Computed values

the reaction SiBr2Cl2* → SiBr2Cl* + Cl* on Si-terminated HfSi(210) (axes b < c < a) was studied in harmonic transition-state theory on r2SCAN+rVV10//rev-vdW-DF2 (remark: the same calculation in rev-vdW-DF2 missed its lab check on barriers; the saddle is mainly another motion than the bond's breaking), where its log10 of the rate constant of the forward reaction in s⁻¹ at 200 °C equals 8.6, its log10 of the rate constant of the forward reaction in s⁻¹ at 300 °C equals 9.3, its log10 of the rate constant of the forward reaction in s⁻¹ at 400 °C equals 9.8, its log₁₀(k_−1/s⁻¹), reverse step, per site with θ = 1 for each reacting adsorbate, T = 300 °C equals -11.3 and its log10 of the reactive sticking coefficient at 300 °C equals -0.7.